DFT results

Q: What does r2SCAN ΔSCF on r2SCAN+rVV10 geometries give for a Mo atom (in Cl2Mo; bonded to 2 Cl, and to 4 Co of the surface) of the adsorbed product of the step MoCl3* → MoCl2* + Cl* (earlier: MoCl5 dissociates at its bond to Cl, then the fragment gives Cl to the face) on adsorbate-free Co(0001) (adsorbed at a surface density of 1.19 × 10¹⁴ per cm²) (remark: not checked against measurements; the product may have lower forms; about the mean of a spin-split line; may include a change of magnetic state; less sure for a transition metal in a compound)?
A: The Mo 3d5/2 core-level shift vs. Mo bonded to 6 C in gaseous molybdenum hexacarbonyl (adsorbate-free surface work function added) is -2.05 eV and the final-state (screening) part of the Mo 3d5/2 shift (relative to Mo bonded to 6 C in gaseous hexacarbonylmolybdenum, after adding the adsorbate-free surface's work function) is -3.65 eV.

Q: What does HSE06 ΔSCF on r2SCAN+rVV10 geometries give for a Mo atom (in C5MoO5; bonded to 5 C, and to Si and Ge of the surface) of reacted Mo(CO)6 (split into C5MoO5 (on Ge and Si) and CO (on Si)) on uncovered (100) face of Si0.5Ge0.5, reconstructed into asymmetric dimers with primitive (2×2) periodicity (adsorbed at a surface density of 0.82 × 10¹⁴ per cm²) (remark: not checked against measurements; one random arrangement of the alloy; other products may be lower; less sure for a transition metal in a compound)?
A: The core-level Mo 3d5/2 binding-energy shift relative to Mo bonded to 6 C in gaseous hexacarbonylmolybdenum is -1.53 eV.

Q: What does PBEsol ΔSCF on r2SCAN+rVV10 geometries give for a Mo atom (in Cl4Mo; bonded to 4 Cl, and to 4 Nb of the surface) of the adsorbed product of the step MoCl5 → MoCl4* + Cl* on adsorbate-free Nb(110) (adsorbed at a surface density of 0.81 × 10¹⁴ per cm²) (remark: not checked against measurements; the product may have lower forms; less sure for a transition metal in a compound)?
A: The Mo 3d5/2 core-level shift vs. Mo bonded to 6 C in gaseous molybdenum hexacarbonyl (adsorbate-free surface work function added) is -2.74 eV.

Q: What does PBEsol ΔSCF on r2SCAN+rVV10 geometries give for a Mo atom (in Cl2MoO2; bonded to 2 O and 2 Cl, and to Br of the surface) of reacted MoO2Cl2 (turned into BrCl2MoO2 (with Br from the slab, on Si)) on Si(100)-(2×1), with one Br on each dimer atom (coverage 0.85 per nm²) (remark: not checked against measurements; other products may be lower; less sure, as electrons probably drifted into a level that the hole pulls down; less sure for a transition metal in a compound)?
A: The Mo 3d5/2 BE shift relative to gas-phase MoO2Cl2 (Mo bonded to 2 O and 2 Cl) is -2.95 eV.

Task: estimate the r2SCAN ΔSCF on r2SCAN+rVV10 geometries result for a Mo atom (in F6Mo; bonded to 6 F, and to O of the surface) of reacted MoF6 (split into F5MoO (with O from the slab, on Ga) and F (on Ga)) on hydroxylated β-Ga2O3(010), with 5.8 terminal OH and 5.8 bridging OH per nm² (coverage 0.73 per nm²) (remark: not checked against measurements; other products may be lower; less sure, as electrons probably drifted into a level that the hole pulls down; less sure for a transition metal in a compound).
Answer: Mo 3d5/2 binding energy shift relative to Mo bonded to 6 F in gas-phase MoF6 -4.27 eV and Mo 3d5/2 final-state shift (screening part only) vs. Mo bonded to 6 F in MoF6(g) -1.48 eV

Task: estimate the PBEsol ΔSCF on r2SCAN+rVV10 geometries result for a Mo atom (in ClMoO2; bonded to 2 O and Cl, and to Ni of the surface) of the adsorbed product of the step MoO2Cl2 → MoO2Cl* + Cl* on adsorbate-free Ni(111) (adsorbed at a surface density of 1.20 × 10¹⁴ per cm²) (remark: not checked against measurements; the product may have lower forms; less sure for a transition metal in a compound).
Answer: vacuum-referenced Mo 3d5/2 binding-energy shift (work function of the adsorbate-free surface added) vs. gas-phase MoO2Cl2 (Mo bonded to 2 O and 2 Cl) -4.49 eV